DFT results

With r2SCAN on r2SCAN+rVV10 geometries, we obtain for a C atom (in C8H13Pt; bonded to 3 H and Pt; C-Pt 2.01 Å) of reacted Pt(MeCp)Me3 (split into C8H13Pt (on Ge and Si) and CH3 (on Si)) on bare Si0.5Ge0.5(100), with buckled dimers (p(2×2)) (coverage 0.82 per nm²) (remark: one random arrangement of the alloy; other products may be lower) a Bader charge of C (ground state) of -0.14 e.